DFT results

MgO [#225], fully relaxed (001)[100] shear deformation / r2SCAN / Mg-O bond length (most elongated bond of this type) under a shear strain of 0% 2.098 angstrom / Mg-O bond length (most elongated bond of this type) under a shear strain of 1.4% 2.098 angstrom / Mg-O bond length (most elongated bond of this type) under a shear strain of 3.5% 2.101 angstrom / Mg-O bond length (most elongated bond of this type) under a shear strain of 7% 2.111 angstrom / Mg-O bond length (most elongated bond of this type) under a shear strain of 10.5% 2.129 angstrom / Mg-O bond length (most elongated bond of this type) under a shear strain of 14% 2.157 angstrom